Compound, Symmetry, Case, Method, Result
NbMoV2O8, Pmmm, -0.8% biaxial strain in the (001) plane, GGA-PBE, cell length a 2.900 Å; cell length b 6.616 Å; c-axis lattice parameter 6.779 Å; density ρ 5.346 g/cm3; average nearest-neighbor distance ⟨d_NN⟩ 1.965 Å; shortest Nb–neighbor distance in the first coordination shell 1.978 Å
PtSSe, -, "sheet, +1.6% biaxial strain in its plane", SevenNet-0 (machine-learned potential), energy difference ΔE with respect to the unstrained lattice 2.905 meV/atom; average in-plane stress (tensile positive) 0.753 N/m